Calculated properties

carbon substituted on an Si site at the coincidence interface of Pnma NiSi(010) with bilayer graphene, most open Si site, substitutional, solute density 1 per 1.13 nm², matching ratio 4:21 surface cells, θ = 12.6°, graphene strain of 2.4% and 1% by r2SCAN+rVV10 (remark: not checked against measurements; an idealized interface, with no sites tried inside the graphene; a lower, rearranged form isn't counted) -> segregation energy E_seg (zero: solute substituting in bulk NiSi, negative: bound) -0.89 eV
Al substituted for Ni at the Ta-terminated WC-type TaN(0001) // Pnma NiSi(010) coincidence interface, 1 solute per 1.42 nm², 5:19 surface unit cell match, twist angle 7.4°, TaN strain 3.5% and -3% by RPBE (remark: not checked against measurements; an idealized interface, with no sites tried inside the TaN) -> energy of the solute at its most stable segregation site minus that on a substitutional site in bulk NiSi -1.65 eV
Si-site W at the (101) twin boundary in NiSi (MnP structure type), solute on the Si site 1.8 Å away from the interface plane, boundary area of 1.01 nm² per solute atom by r2SCAN (remark: not checked against measurements) -> segregation energy E_seg (zero: solute substituting in bulk NiSi, negative: bound) -0.85 eV